First-principles data

| compound | system | method | remark | Pd 3d5/2 core-level binding energy relative to EF (calibrated against one experimental peak) [eV] | Pd 3d5/2 binding energy shift relative to the substrate peak [eV] |
|---|---|---|---|---|---|
| adsorbate-free Pd (111) facet | surface Pd atom (bonded to 9 Pd, and to N of the adsorbate; 0.2 Å above the adsorbate-free surface's top heavy atom; one of 2 alike) beside the adsorbed product of the step Ti(NMe2)4 → Ti(NMe2)3* + NMe2*, adsorbed at an areal density of 0.95/nm² | PBEsol ΔSCF on r2SCAN+rVV10 geometries | its lab check passed, but had no case like this; the product may have lower forms | 335.23 | 0.15 |